Computed values

1. EuAg4Sn [F-43m]: r2SCAN formation energy -0.26 eV/atom
2. ordered HgSe0.8Te0.2 [R3m], (0001) plane strained biaxially by -1.5%: SOGGA11 volume 33.1 Å³/atom